Calculated properties

We ran r2SCAN+rVV10 on the ligand transfer O* + GeF4 → O-GeF3* + F*, which hands F to a top Mg atom (originally bonded to 5 O) on bare (100) facet of MgO (in-plane supercell area: 1.41 nm2) (remark: the saddle may be that of another motion) and found that its r(F-Mg) at the TS, bond formed is 1.87 Å, its r(Ge-O) at the TS, bond formed is 1.72 Å, its interatomic Ge-F distance in the activated complex (bond cleaved by the reaction) is 4.36 Å and its ω_imag at the TS, lower bound on its absolute value is 81 cm⁻¹.